Calculated properties

[r²SCAN-D4//ωB97X-D3(BJ)] gas-phase reaction Ga(OH)F2 + H2O → Ga(OH)2F + HF: heat of reaction ΔH at 298 K = 21.3 kJ mol⁻¹
[PBE0-D3(BJ)//ωB97X-D3(BJ)] gas-phase oxidative addition of SiHCl3 to Rh(CH2CHCH2)(CO)2 to form RhH(CH2CHCH2)(SiCl3)(CO)2 (remark: the same calculation in ωB97M-V missed its lab check on transition metals' reaction enthalpies; a species has a lower, rearranged form): heat of reaction ΔH at 298 K = -45.5 kJ mol⁻¹
[PBE0-D3(BJ)//ωB97X-D3(BJ)] gas-phase reaction BBr3 + CH3SH → BBr2SCH3 + HBr: heat of reaction ΔH at 298 K = -22.8 kJ mol⁻¹
[PW6B95-D3(BJ)//ωB97X-D3(BJ)] the gas-phase insertion TiCl4 + GeH2 → Ti(GeH2Cl)Cl3 (remark: the same calculation in ωB97M-V missed its lab check on transition metals' reaction enthalpies; the bond is only partly broken in the product): heat of reaction ΔH at 298 K = -98.8 kJ mol⁻¹
[r²SCAN-D4//ωB97X-D3(BJ)] Ir(C2H4)(acac) + HI → IrH(C2H4)(acac)I (gas phase, oxidative addition), acac: acetylacetonate (remark: the same calculation in ωB97M-V missed its lab check on transition metals' reaction enthalpies): heat of reaction ΔH at 298 K = -238.8 kJ mol⁻¹
[r²SCAN-D4//ωB97X-D3(BJ)] gas-phase protolysis Ti(N(CH3)2)2Cl2 + CH3OH → Ti(N(CH3)2)(CH3O)Cl2 + HN(CH3)2 (remark: the same calculation in ωB97M-V missed its lab check on transition metals' reaction enthalpies): heat of reaction ΔH at 298 K = -57.4 kJ mol⁻¹
[CCSD(T)//ωB97X-D3(BJ)] gas-phase reaction Sn(CH3O)(CH3)3 + CH3OH → Sn(CH3O)2(CH3)2 + CH4: heat of reaction ΔH at 298 K = -56.7 kJ mol⁻¹
[PBE0-D3(BJ)//ωB97X-D3(BJ)] the gas-phase ligand exchange Ni(dmap)2 + AlH3 → NiH(dmap) + AlH2(dmap), dmap: 1-dimethylamino-2-propoxide (remark: not checked against measurements): heat of reaction ΔH at 298 K = -73.0 kJ mol⁻¹
[r²SCAN-D4//ωB97X-D3(BJ)] homogeneous gas-phase abstraction Rh(η5-C5H4Et)(CO)2 + OH → Rh(cyclo[C(CHCH3)CHCHCHCH])(CO)2 + H2O (remark: the same calculation in ωB97M-V missed its lab check on transition metals' reaction enthalpies): heat of reaction ΔH at 298 K = -136.6 kJ mol⁻¹
[PBE0-D3(BJ)//ωB97X-D3(BJ)] gas-phase proton-transfer ligand exchange between WOF4 and HN(CH3)2 forming WO(N(CH3)2)F3 + HF (remark: the same calculation in ωB97M-V missed its lab check on transition metals' reaction enthalpies): heat of reaction ΔH at 298 K = 18.8 kJ mol⁻¹
[r²SCAN-D4//ωB97X-D3(BJ)] the gas-phase protolysis Pt(CH3)3Cp + N2H4 → Pt(NH2NH)(CH3)3 + CpH (remark: the same calculation in ωB97M-V missed its lab check on transition metals' reaction enthalpies): heat of reaction ΔH at 298 K = 119.4 kJ mol⁻¹
[ωB97M-V//ωB97X-D3(BJ)] homogeneous gas reaction in which Ta(C2H5)(CH3)3Cl and Zn(C2H5)2 swap ligands to yield Ta(C2H5)2(CH3)3 and Zn(C2H5)Cl (remark: not checked against measurements): heat of reaction ΔH at 298 K = 23.3 kJ mol⁻¹, Gibbs free energy of the products relative to the reactants at 100 °C and 1 bar = 40.5 kJ mol⁻¹, Gibbs free energy of the products relative to the reactants at 200 °C and 1 bar = 43.6 kJ mol⁻¹, Gibbs free energy of the products relative to the reactants at 300 °C and 1 bar = 46.3 kJ mol⁻¹, Gibbs free energy of the products relative to the reactants at 400 °C and 1 bar = 48.8 kJ mol⁻¹
[CCSD(T)//ωB97X-D3(BJ)] the gas-phase protolysis NiCl2 + CH3CH(CH3)OH → Ni(CH3CH(CH3)O)Cl + HCl (remark: the same calculation in ωB97M-V missed its lab check on transition metals' reaction enthalpies; a large T1 diagnostic): heat of reaction ΔH at 298 K = 46.9 kJ mol⁻¹
[r²SCAN-D4//ωB97X-D3(BJ)] gas-phase reaction Hf(CH3O)3I + HI → Hf(CH3O)2I2 + CH3OH (remark: the same calculation in ωB97M-V missed its lab check on transition metals' reaction enthalpies): heat of reaction ΔH at 298 K = -8.5 kJ mol⁻¹
[PBE0-D3(BJ)//ωB97X-D3(BJ)] gas-phase protonolysis Hf(N(CH3)2)4 + H2O2 → Hf(N(CH3)2)3(OOH) + HN(CH3)2 (remark: the same calculation in ωB97M-V missed its lab check on transition metals' reaction enthalpies): heat of reaction ΔH at 298 K = -73.6 kJ mol⁻¹
[CCSD(T)//ωB97X-D3(BJ)] the gas-phase ligand exchange SnH2(CH3)2 + BH3 → SnH3(CH3) + BH2CH3 (remark: not checked against measurements): heat of reaction ΔH at 298 K = -24.4 kJ mol⁻¹
[ωB97M-V//ωB97X-D3(BJ)] the gas-phase protolysis Ti(NH2)3I + NH3 → Ti(NH2)4 + HI (remark: this method missed its lab check on transition metals' reaction enthalpies): heat of reaction ΔH at 298 K = 87.8 kJ mol⁻¹, Gibbs free energy of the products relative to the reactants at 100 °C and 1 bar = 85.9 kJ mol⁻¹, Gibbs free energy of the products relative to the reactants at 200 °C and 1 bar = 84.9 kJ mol⁻¹, Gibbs free energy of the products relative to the reactants at 300 °C and 1 bar = 83.6 kJ mol⁻¹, Gibbs free energy of the products relative to the reactants at 400 °C and 1 bar = 82.1 kJ mol⁻¹
[PBE0-D3(BJ)] gas-phase reaction CH2CCHNCH2 → CH2CCH + CH2N (remark: not checked against measurements): ΔH_rxn at 298 K = 270.8 kJ mol⁻¹, reaction entropy ΔS at T = 298 K and p = 1 bar = 175 J/(mol K)
[CCSD(T)//ωB97X-D3(BJ)] homogeneous gas reaction in which IrF6 and GeH4 swap ligands to yield IrHF5 and GeH3F (remark: not checked against measurements; strong spin-orbit coupling is left out): heat of reaction ΔH at 298 K = -71.4 kJ mol⁻¹
[r²SCAN-D4//ωB97X-D3(BJ)] gas-phase abstraction Rh(acac)3 + CH3 → Rh(CH3C(O)CHC(CH2)O)(acac)2 + CH4, acac: acetylacetonate (remark: the same calculation in ωB97M-V missed its lab check on transition metals' reaction enthalpies): heat of reaction ΔH at 298 K = -48.8 kJ mol⁻¹
[r²SCAN-D4//ωB97X-D3(BJ)] gas-phase reaction Hf(CH3O)3(OH) + H2O → Hf(CH3O)2(OH)2 + CH3OH (remark: the same calculation in ωB97M-V missed its lab check on transition metals' reaction enthalpies): heat of reaction ΔH at 298 K = 9.4 kJ mol⁻¹
[PBE0-D3(BJ)//ωB97X-D3(BJ)] gas-phase protolysis Ni(CH2CHCH2)Cp + HBr → Ni(CH2CHCH2)Br + CpH (remark: the same calculation in ωB97M-V missed its lab check on transition metals' reaction enthalpies): heat of reaction ΔH at 298 K = 28.2 kJ mol⁻¹
[ωB97M-V//ωB97X-D3(BJ)] the gas-phase ligand exchange InH2F + BH3 → InH3 + BH2F (remark: not checked against measurements): heat of reaction ΔH at 298 K = -73.8 kJ mol⁻¹, Gibbs free energy of the products relative to the reactants at 100 °C and 1 bar = -73.1 kJ mol⁻¹, Gibbs free energy of the products relative to the reactants at 200 °C and 1 bar = -72.8 kJ mol⁻¹, Gibbs free energy of the products relative to the reactants at 300 °C and 1 bar = -72.4 kJ mol⁻¹, Gibbs free energy of the products relative to the reactants at 400 °C and 1 bar = -71.9 kJ mol⁻¹
[PW6B95-D3(BJ)//ωB97X-D3(BJ)] homogeneous gas reaction in which SiF4 and GeH4 swap ligands to yield SiHF3 and GeH3F (remark: not checked against measurements): heat of reaction ΔH at 298 K = 87.3 kJ mol⁻¹
[PW6B95-D3(BJ)//ωB97X-D3(BJ)] gas-phase abstraction Rh(EtCp)(chd) + F → Rh(cyclo[CH2CHCHCHCHCH])(EtCp) + HF, chd: 1,3-cyclohexadiene (remark: the same calculation in ωB97M-V missed its lab check on transition metals' reaction enthalpies): heat of reaction ΔH at 298 K = -226.6 kJ mol⁻¹
[ωB97M-V//ωB97X-D3(BJ)] gas-phase reaction Mo(NH2)3Cl2 + NH3 → Mo(NH2)4Cl + HCl (remark: this method missed its lab check on transition metals' reaction enthalpies): heat of reaction ΔH at 298 K = 73.7 kJ mol⁻¹, Gibbs free energy of the products relative to the reactants at 100 °C and 1 bar = 68.5 kJ mol⁻¹, Gibbs free energy of the products relative to the reactants at 200 °C and 1 bar = 66.8 kJ mol⁻¹, Gibbs free energy of the products relative to the reactants at 300 °C and 1 bar = 64.8 kJ mol⁻¹, Gibbs free energy of the products relative to the reactants at 400 °C and 1 bar = 62.5 kJ mol⁻¹
[r²SCAN-D4//ωB97X-D3(BJ) (ωB97X-V for some structures)] gas-phase oxidative addition of N2H4 to Ni(CO)3 to form Ni(NH2)2(CO)3 (remark: the same calculation in ωB97M-V missed its lab check on transition metals' reaction enthalpies; a species has a lower, rearranged form; a species is a high-lying triplet, not what would really form): heat of reaction ΔH at 298 K = 116.5 kJ mol⁻¹
[CCSD(T)//ωB97X-D3(BJ)] YCl3 + SiF2 → Y(SiClF2)Cl2 (insertion, gas phase) (remark: the same calculation in ωB97M-V missed its lab check on transition metals' reaction enthalpies; the bond is only partly broken in the product): heat of reaction ΔH at 298 K = -71.4 kJ mol⁻¹
[PBE0-D3(BJ)//ωB97X-D3(BJ)] reaction Co(CH2CHCH2)(CO)3(g) + SiHCl3(g) → Co(SiCl3)(CO)3(g) + CH3CHCH2(g) (remark: not checked against measurements; an atom bridges the metal and another atom in the product): heat of reaction ΔH at 298 K = 12.8 kJ mol⁻¹
[r²SCAN-D4//ωB97X-D3(BJ)] the gas-phase reaction MoOCl4 + C6H5OH → Mo(OC6H5)(OH)Cl4, second reactant: a molecular model of a phenolic hydroxyl; surface modeled: an oxidised carbon mask, or a resist (remark: not checked against measurements): heat of reaction ΔH at 298 K = -5.1 kJ mol⁻¹
[PW6B95-D3(BJ)//ωB97X-D3(BJ)] gas-phase reaction HfI4 + CH3CH2OH → Hf(CH3CH2O)I3 + HI (remark: the same calculation in ωB97M-V missed its lab check on transition metals' reaction enthalpies): heat of reaction ΔH at 298 K = -22.3 kJ mol⁻¹
[r²SCAN-D4//ωB97X-D3(BJ)] gas-phase oxygen atom transfer reaction CoCl2 + N2O → CoOCl2 + N2 (remark: the same calculation in ωB97M-V missed its lab check on transition metals' reaction enthalpies): heat of reaction ΔH at 298 K = -48.2 kJ mol⁻¹